{"formula": "regular C-C bond with added H and OH near the interface of SiO2 on the polar faces of 4H-SiC (model 4)", "case": "1.1 Å into the 4H-SiC from interface 1, the Si face, (0001), of 4H-SiC against SiO2", "xc": "HSE06", "remark": "one site in one model; a lower structure may be missing; not checked against measurements", "binding energy (positive if bound) relative to a free H atom and a free OH radical (charge 0 before and after) [eV]": 2.98, "binding energy (positive if bound) relative to a free H atom and a free OH radical (Fermi level at mid-gap of 4H-SiC) [eV]": 2.98}